DFT results

clean α-Al₂O₃(0001) surface, surface O atom (bonded to 3 Al, and to Hf of the adsorbate; level with the adsorbate-free surface's top heavy atom) beside the adsorbed product of the step HfCl3* → HfCl2* + Cl* (earlier: HfCl4 dissociates at its bond to Cl), coverage 0.73 per nm²; PBEsol ΔSCF on r2SCAN+rVV10 geometries (remark: its lab check passed, but had no case like this; the product may have lower forms); BE(O 1s) relative to E_vac of the surface prior to adsorption (single-line experimental calibration) 536.81 eV; O 1s CLS relative to the substrate component 1.34 eV
H-covered Si(001)-2×1 with unrebonded SB steps, reaction Si2H6(g) + H* → Si2H5* + H2(g) (exchange with a surface group; the molecule's Si atom gives one of its own H atoms to the leaving group, and takes the surface's) at a surface Si atom at a step's edge, 4.73 nm² cell; transition-state theory on rev-vdW-DF2//r2SCAN+rVV10 (remark: not checked against measurements); log10 of the number of barrier crossings per second per free site from the gas at 1 Torr, 400 °C -8.9; log10 of the number of barrier crossings per second per free site from the gas at 1 Torr, 600 °C -5.9; log10 of the number of barrier crossings per second per free site from the gas at 1 Torr, 800 °C -3.9; log10 of the number of barrier crossings per second per free site from the gas at 1 Torr, 1000 °C -2.6; log10[k(400 °C)/s⁻¹], starting from the adsorbed state -0.9; log10[k(600 °C)/s⁻¹], starting from the adsorbed state 2.5
amorphous InGaZnO4 (cooled at 270 K/ps), Zn atom (bonded to 4 O; 3.93 Å from the defect) at an O vacancy holding two H (charge +2; as one H on metal and a hydroxyl; the missing O was bonded to 2 In and 1 Ga; nearest metals Ga at 1.8 Å, In at 2.4 Å, Zn at 2.9 Å, In at 3.0 Å and In at 3.7 Å); DFT-r2SCAN (remark: not checked against measurements; a learned potential made the glass; without the cell's charged background, about 0.2 eV higher per unit of positive charge; with the core hole its sign may differ); initial-state Zn 1s core-level binding energy shift relative to the Zn average in the defect-free film 0.30 eV; defect-induced initial-state shift in the Zn 1s binding energy of the same atom -0.01 eV
polar orthorhombic (Pca21) Hf₀.₅Zr₀.₅O₂ with Sc on 6.25% of the cation sites and compensating vacancies on 1.56% of the O sites, (001) film at +2% biaxial strain, one quasi-random Hf15Zr15Sc2O63 cell; r2SCAN+rVV10 (remark: not checked against measurements); a-axis length 5.346 angstrom; lattice parameter b 5.141 angstrom; unit-cell parameter c 5.016 angstrom
monoclinic ZrO₂ (space group P2₁/c, #14), vacancy on the oxygen sublattice adjacent to fluorine incorporated on the oxygen sublattice (V_O–F_O), charge +1, on the O site with 4 Zr at 2.15 to 2.27 Å and the O site with 3 Zr at 2.05 to 2.16 Å, atom: F with 3 Zr at 2.17 to 2.30 Å and 6 O at 2.50 to 2.80 Å, part of the defect; DFT-r2SCAN; ground-state partial charge on fluorine from Bader analysis -0.81 e
CpH adsorbed on Ru(0001), with a quarter layer of O in hcp hollows (2×2), coverage 0.99 per nm², intact; vdW-DF2 (remark: a bond of the surface opens); d_min(C_ads-O_surf) 1.47 angstrom
Al(CH₃CH(CH₂)CH₃)3Cl(ads) on Al₃Ti(110) (Al termination); rev-vdW-DF2; d_min(Cl–Al), adsorbate Cl to surface Al 2.36 angstrom; maximum Al-C bond length within the adsorbate 2.04 angstrom; longest C–C bond in the adsorbed species 1.55 angstrom; length of the Al–Cl bond in the adsorbed state 2.41 angstrom
InGaZnO4 (R3m) with Al on 25% of the Zn sites (3.1×10²¹ cm⁻³), crystal with Ga and Zn in separate layers, periodic array of neutral dopants, at the undoped r2SCAN lattice, no spin-orbit coupling; LAK on r2SCAN geometries (remark: not checked against measurements); cell volume times rms matrix element of the dopant potential between conduction states separated by 1.12 Å⁻¹ and lying 2.69 eV from the band edge 6 eV Å³
alpha-GaN, silicon incorporated on the nitrogen sublattice (Si_N), net spin 1 μB at charge +2 and 2 μB at charge +1, in a metastable form at charge +2; DFT-HSE06 (remark: one charge is never the lowest (negative U); the same atoms are lower as another defect); (2+/+) charge transition level above the VBM 0.42 eV; (2+/+) charge transition level below the CBM 2.79 eV; vs experiment: GaN (P63mc): defect level below the conduction band 29 meV (for Si, donor, from zero-field 1s-2p transition energy taken as 3/4 of binding energy, magneto-optical 1s-2p+ absorption), defect level below the conduction band 30.4 meV (for Si, donor, from 1s-2p transition at zero field, magneto-optical absorption)
the aqueous equilibrium [Ga(H2O)6]³⁺ + C3H6NO3⁻ ⇌ [Ga(C3H6NO3)(H2O)4]²⁺ + 2 H2O, ligand, in any protonation state: L-serinate; DLPNO-CCSD(T)/CBS//B3LYP-D4 plus ωB97M-V/SMD solvation with no outer waters (remark: the same calculation in ωB97M-V/SMD missed its lab check; the method's mean absolute error on like measurements is 9.5 log units); log K for binding at 25 °C 24.3
isolated neutral Cu–Re diatomic system, lowest electronic state found, the interaction energy over the bare nuclei's repulsion; scalar-relativistic r2SCAN (remark: not checked against measurements; lacks spin-orbit coupling, which matters here); ratio of the interatomic potential to the unscreened nuclear Coulomb repulsion at 1.6 Å 0.000397; ratio of the interatomic potential to the unscreened nuclear Coulomb repulsion at 1.8 Å 9.95e-05; ratio of the interatomic potential to the unscreened nuclear Coulomb repulsion at 2 Å -5.17e-05; ratio of the interatomic potential to the unscreened nuclear Coulomb repulsion at 2.2 Å -0.000120
amorphous In-Ga mixed oxide with a molar In-to-Ga ratio of 3:1, Ga atom (bonded to 5 O; 3.79 Å from the defect) at an O vacancy (charge +2; the missing O was bonded to 2 In and 1 Ga; nearest metals In at 2.1 Å, Ga at 2.4 Å, In at 2.8 Å, In at 3.1 Å and In at 3.5 Å); LAK on r2SCAN geometries (remark: such values missed their lab check; a learned potential made the glass; includes a lasting rearrangement of the glass); nuclear quadrupole coupling constant C_Q of ⁷¹Ga 13.3 MHz
gaseous Rh(PF3)3, name: tris(trifluorophosphine)rhodium; PBE0-D3(BJ)//ωB97X-D3(BJ) (remark: not checked against measurements); vertical ionization energy 8.32 eV; IE_ad 7.35 eV; EA_v 2.19 eV; EA (adiabatic) 3.12 eV; vertical detachment energy of the anion 4.10 eV
trigonal Pd₂Al₃ (space group P-3m1, #164), Pd–vacancy pair on the Al sublattice; RPBE (remark: the same calculation in r2SCAN missed its lab check on diffusion in compounds; its lowest form is 2 × Al vacancy plus Pd interstitial); effective defect formation energy in the stoichiometric compound at 300 °C 3.53 eV
SiH3 adsorbed on α-cristobalite SiO2(101) with 4.9 single silanols per nm², coverage 0.61 per nm², intact; HSE06-D3//r2SCAN+rVV10 (remark: the same calculation in r2SCAN+rVV10 missed its lab check); E_slab+ads − E_slab − E_ads,free -0.28 eV
a-HfO₂ with an OH site density of 6.7 sites/nm², inhibitor layer of pyrrole (bound by pyrrole + OH* → C4H4N* + H2O), 1.19 nm² cell; r2SCAN+rVV10 (remark: this method missed its lab check on layers' densities and losses; one patch of a glass that a learned potential made; the full layer is unfavourable at 200 °C and 100 Pa); saturation coverage θ_sat (filled until no sites remain or further molecules gain over 0.5 eV less than the first) 3.3 molecules per nm²
V_O near the a-Al₂O₃/a-SiO₂ interface, 2.1 Å into the amorphous Al2O3 from interface 2, at a site bonded to 3 Al; TASK (remark: one site in one model; includes a wider rearrangement of the stack; the same calculation in HSE06 missed its lab check); effective Hubbard correlation energy U of the defect at charge 0 3.36 eV
WS₂ (monolayer), recoil ejection of S from the surface, kick along the outward normal to the S atom, which has 3 S-W bonds to the surface and is outermost, 1.39 nm² cell at 0 K; r2SCAN molecular dynamics (remark: not checked against measurements); minimum recoil kinetic energy needed to escape the surface 6.45 eV; threshold recoil energy / frozen-atom removal energy 1.03
F atom elimination from TaF₂Cl₃ upon gas-phase electron capture to leave the TaFCl₃⁻ anion; PBE0-D3(BJ)//ωB97X-D3(BJ) (remark: not checked against measurements); E_th (thermochemical, 0 K) 3.70 eV
perovskite CaTiO3 with 1 Nb for Ti and 1 N for O in 8 formula units, lowest arrangement found, stress-free, space group P1; r2SCAN+rVV10 (remark: not checked against measurements); fraction of O character at the top of the valence band 0.49; fraction of N character at the top of the valence band 0.35; fraction of Nb character at the top of the valence band 0.10; fraction of Ti character at the top of the valence band 0.05; Ti contribution to the conduction band minimum 0.87; Nb contribution to the conduction band minimum 0.06
SiCl3CH3 adsorbed on Cu(111); detailed balance with unit sticking on rev-vdW-DF2 (remark: this method missed its lab check on binding energies); log10 of the desorption rate constant in s⁻¹ at 200 °C 12.3; log10 of the desorption rate constant in s⁻¹ at 300 °C 12.8; log10 of the desorption rate constant in s⁻¹ at 400 °C 13.2
amorphous MoO₃ with 4.1 × 10¹⁴ OH/cm² (model of Mo native oxide), MoCl5 adsorbed, 1.46 nm² cell, gas at 10 Pa; transition-state theory on optB88-vdW//r2SCAN+rVV10 (remark: not checked against measurements; one patch of a glass that a learned potential made); log10(θ) at adsorption-desorption equilibrium for the intact molecule, 250 °C, reactions ignored -2.7
H₂O adsorbate on a clean MgO(100) substrate, coverage 0.71 per nm², intact; ωB97M-V//r2SCAN+rVV10; E_slab+ads − E_slab − E_ads,free -0.58 eV
amorphous oxide with a metal composition of In:Ga:Zn = 1:1:2, O vacancy (charge +1; the missing O was bonded to 3 In and 1 Zn; nearest metals Zn at 1.9 Å, In at 2.1 Å, In at 2.4 Å, In at 2.7 Å and Zn at 3.6 Å); DFT-r2SCAN (remark: not checked against measurements; a learned potential made the glass; it may ionize in a larger cell; this form is never the stable one in HSE06); standard deviation σ of the entire In, Ga and H hyperfine pattern in ESR 364.0 mT; standard deviation of the full EPR spectrum due to In, Ga and H hyperfine splittings excluding the largest-contributing nucleus 36.1 mT; spin PR (fraction of the ~160-atom supercell) 0.063